Calculated properties

MoRh4Pt3 in I4/mmm, #139 by r2SCAN → field gradient Vzz (Mo) -0.15 ×10²¹ V/m², quadrupole coupling size (Mo) 0.082 MHz, highest NQR line (Mo) 0.025 MHz, field gradient's asymmetry (Rh) 0.36